HSE06 predicts that a neutral vanadium-site vacancy (site 5 of 5) in V₁₂CuGe₃ (vanadium copper germanide) [Pmmm, #47] (32-atom simulation cell) has a density of states within about 0.4 eV of the Fermi energy of 0.773 states/eV per atom.